crystal & space group & system & functional & remark & result \\
\hline
LaY3Ru & Cm & - & r²SCAN & - & theoretical bandgap energy 0.0 eV \\
Mn(N$_2$H$_4$)(SO$_4$) & No. 56 & - & r2SCAN shifted to the HSE06 gap & - & RI at 589 nm (along a) 1.61; RI at 589 nm (along b) 1.65; n (E ∥ c, λ = 589 nm) 1.61 \\
Y3IrIn3Si2 & P-62m & - & r²SCAN & - & bulk elastic modulus 96 GPa \\
Cs$_3$Cu$_2$CdBr$_9$ & No. 164 & - & r2SCAN+U+rVV10 & - & N_3d(E$_F$) of Cu in states/(eV·Cu atom) 0.57; N_4d(E$_F$) of Cd in states/(eV·Cd atom) 0.026; N_4p(E$_F$) of Br in states/(eV·Br atom) 0.32 \\
RbK2GdNb2O8 & P-3m1, no. 164 & 155Gd Mössbauer spectroscopy & r²SCAN & - & Gd Mössbauer isomer shift with respect to a source in SmPd$_3$ 0.50 mm/s; nuclear quadrupole coupling constant of gadolinium -3.10 mm/s; electric field gradient V$_{zz}$ at Gd -7.04 ×10²¹ V/m²; EFG asymmetry parameter η at the Gd site 0.00 \\
CsTaWO$_6$ & No. 74 & - & r²SCAN & - & hole effective mass along [010] 1.4 mₑ; hole effective mass along the c axis 2.8 mₑ; hole effective mass along a 5.1 mₑ \\
Pb$_2$CuNpO$_6$ & No. 12 & - & r²SCAN & - & energy above hull (E$_{hull}$) 52 meV atom⁻¹; crystal binding energy relative to isolated atoms 4.95 eV atom⁻¹; D$_{calc}$ 9.45 g/cm³; heat of formation with spin-orbit effects included -1.817 eV atom⁻¹ \\
Fe$_9$Rh$_7$ & No. 221 & - & r²SCAN & - & second-order elastic constant C$_{11}$ 302 GPa; second-order elastic constant C$_{12}$ 164 GPa; second-order elastic constant C$_{44}$ 120 GPa \\
RbHgPuS$_3$ & No. 63 & - & r2SCAN+rVV10 & - & magnitude of m$_s$(Pu) with SOC 4.60 μ_B; total spin moment M$_{spin}$ with spin–orbit coupling (SOC) 4.86 μB per formula unit \\
Fe$_2$Al$_3$ & No. 139 & - & r²SCAN & With all its spins parallel, the crystal lies 38 meV per spin above this order in r2SCAN, which is far less than in the model. So its spins don't follow the model, and none of these values can be relied on & mean Fe spin moment together with the spin it induces in its surroundings 0.99 μ_B \\
PbZnCl$_4$ & No. 141 & - & r2SCAN+rVV10 shifted to the HSE06 gap & - & direct absorption edge (α = 1 μm⁻¹) 5.10 eV; theoretical absorption threshold measured from the band-gap energy 0.08 eV; direct absorption edge (α = 10 μm⁻¹) 5.18 eV; direct-transition absorption coefficient α(589 nm) 0.00 per μm; limiting efficiency of a 0.5-micrometre-thick solar cell based on the direct absorption spectrum 0.0 % \\
CaIr$_2$Ge$_2$ & No. 129 & - & r²SCAN & - & reflectance at a wavelength of 450 nm 49 %; reflectance at a wavelength of 550 nm 52 %; reflectance at a wavelength of 633 nm 60 %; reflectance at a wavelength of 650 nm 59 % \\
Na2InO2F & Pmmn & - & r²SCAN & - & energy above hull (E$_{hull}$) 27 meV atom⁻¹; crystal binding energy relative to isolated atoms 4.06 eV atom⁻¹; D$_{calc}$ 4.79 g/cm³ \\
heidornite (Na$_2$Ca$_3$B$_5$O$_8$(SO$_4$)$_2$(OH)$_2$Cl) & - & - & r²SCAN & - & abs(C$_Q$) for H 0.273 MHz; highest H NQR frequency 0.210 MHz; electric field gradient V$_{zz}$ at S 1.33 ×10²¹ V/m²; EFG asymmetry parameter η at the S site 0.75; abs(C$_Q$) for S 2.23 MHz; highest S NQR frequency 1.21 MHz \\
Ba$_2$SrAg & No. 19 & - & r²SCAN & - & D$_{calc}$ 4.05 g/cm³ \\
tetragonal LiBO$_2$ & - & - & r²SCAN & - & effective mass of electrons 0.54 mₑ \\
Li$_5$NBr$_2$ & No. 71 & - & r²SCAN & - & density of states effective mass for electrons 0.38 mₑ; electron effective density of states (Nc) at 300 K 5.9e+18 per cm³; gap to the next-higher conduction band 2.01 eV; hole effective mass m$_h$* 6.9 mₑ; density of states effective mass of holes 16 mₑ; effective density of states in the valence band at 300 K 1.7e+21 per cm³ \\
Y$_5$Pd$_2$Pt & No. 140 & - & r²SCAN & - & electric field gradient V$_{zz}$ at Pd 11.8 ×10²¹ V/m²; EFG asymmetry parameter η at the Pd site 0.25; abs(C$_Q$) for Pd 189 MHz; highest Pd NQR frequency 55.9 MHz \\
H2Te & P21/m & - & HSE & - & theoretical bandgap energy 0.0 eV \\
CaInP & No. 129 & - & r2SCAN+rVV10 & - & resistivity × MFP, worst axis 66.8 ×10⁻¹⁶ Ω m² \\
La$_2$RuPt$_3$Ge$_4$ & No. 115 & - & r²SCAN & - & average Bader volume per La atom 20.7 Å³; average Bader volume per Ru atom 19.3 Å³; average Bader volume per Pt atom 22.8 Å³; average Bader volume per Ge atom 15.5 Å³ \\
Sr2CaPt4Zn3 & P-4m2 & - & r²SCAN & - & reflectance at a wavelength of 450 nm 42 %; reflectance at a wavelength of 550 nm 54 %; reflectance at a wavelength of 633 nm 55 %; reflectance at a wavelength of 650 nm 56 % \\
VPt$_6$Sb & No. 123 & 121Sb Mössbauer parameters & r²SCAN & - & δ$_{IS}$ (Sb, rel. to InSb) 0.74 mm/s; nuclear quadrupole coupling constant of antimony -0.46 mm/s; electric field gradient V$_{zz}$ at Sb 1.06 ×10²¹ V/m²; EFG asymmetry parameter η at the Sb site 0.00 \\
Li2NpSnBr8 & P-1 & - & r2SCAN+rVV10 & - & magnitude of m$_s$(Np) with SOC 2.82 μ_B; total spin moment M$_{spin}$ with spin–orbit coupling (SOC) 2.88 μB per formula unit \\